DFT results

When monoclinic Ge2HfZrO6 (space group Pc) (periodic 2/2 multilayer) is calculated with DFT (PBEsol) (remark: doubtful), the mean electron effective mass is 0.71 electron masses.